Simulation summary

* atomic Br adsorbed on Ru(0001), with a full layer of H in fcc hollows, coverage 0.99 per nm²: vdW-DF2 (remark: a bond of the surface opens) shortest bond from adsorbate Br to surface Ru 2.76 Å